First-principles data

DFT (r2SCAN) predicts that KNaTiO₃ (space group C2/c) has a B0 of 67 GPa.
r²SCAN+rVV10 gives SbTe5 (space group P2/m) a B0 of 44 GPa.
DFT (r2SCAN) gives CsCl-type HfOs a B0 of 236 GPa.
DFT (r2SCAN) predicts that Fe3B2 (space group P4/mbm) has a B0 of 235 GPa.
DFT (r2SCAN) gives HfNbFe₄ (space group F-43m) a B0 of 163 GPa.
r²SCAN+rVV10 gives N₂S₃O (space group P2₁2₁2₁) a B0 of 10 GPa.
DFT (r2SCAN) predicts that BiRu₂O₆ (space group P-31m) has a B0 of 145 GPa.
DFT (r2SCAN) gives Mn₇Co (space group Im-3m) a B0 of 89 GPa.
r²SCAN+rVV10 predicts that Pb₂IClF₂ (space group P4mm) has a B0 of 43 GPa.
DFT (r2SCAN) gives stillwellite-type calcium borophosphate a B0 of 107 GPa.
DFT (r2SCAN) predicts that Fe₃Ni₁₃ (space group P4/mmm) has a B0 of 212 GPa.
DFT (r2SCAN) predicts that Ti₄In₂CO (space group P-3m1) has a B0 of 136 GPa.
DFT (r2SCAN) gives Sr₂CuGa₇ (space group P4mm) a B0 of 61 GPa.
DFT (r2SCAN) predicts that Sm4N2S3 (space group C2/m) has a B0 of 79 GPa.
DFT (r2SCAN) gives Ni₇Cu (space group Fm-3m) a B0 of 213 GPa.
DFT (r2SCAN) gives Sc₂SeS (space group R3m) a B0 of 97 GPa.
DFT (r2SCAN) gives Ta₂Te₂Se (space group P2₁/m) a B0 of 65 GPa.
DFT (r2SCAN) gives Ba₄UN₄ (space group C2) a B0 of 39 GPa.
r²SCAN+rVV10 gives Ti₂NbO₆ (space group P4₂/mnm) a B0 of 233 GPa.
DFT (r2SCAN) gives MgMnTiS4 (space group Imma) a B0 of 73 GPa.
r²SCAN+rVV10 predicts that InSn₂Sb (space group I-42d) has a B0 of 42 GPa.
DFT (PBEsol) gives Pd₃Pt₂ (space group I4/mmm) a B0 of 240 GPa.
DFT (r2SCAN) predicts that Cu₂ZnSiSeS₃ (space group P1) has a B0 of 83 GPa.
DFT (r2SCAN) gives CuHg₂AlSe₄ (space group I-4) a B0 of 59 GPa.